When AgZnPS₄ (space group I-4) is calculated with M06-SX, the computed widest gap in the density of states around E_F is 3.817 eV and the computed energy separation between the highest filled and lowest empty states is 3.817 eV. In experiments on AgZnPS4 (phase not stated), the band gap is 2.76 eV.